Computed values

* substrate-free ultrathin film of anatase-type TiO<sub>2</sub> (parent space group I41/amd, (101) orientation, 6 cation layers), p(2×1), clean surfaces, 2 Nd on Ti sites plus 1 O vacancy per 39 Å², dopants one cation layer below the surface: r²SCAN on r²SCAN+rVV10 geometries (remark: not checked against measurements; includes a move of the O vacancy to the surface) solution energy (taking up hexagonal Nd2O3 and giving off rutile TiO2) 0.561 eV per Nd, change on doping in the vacuum-level step (face near the dopants minus far face) -0.25 eV